Computed values

compound  symmetry  case  theory  formation energy ΔEf with the Fermi level at the center of the bandgap [eV]
La2O4SeSi  Pbcm, orthorhombic  Zr_La center, 4d position, fractional coordinates 0.38, 0.54, 0.25, optimal growth conditions for forming this defect  r2SCAN with HSE06 band edges  2.10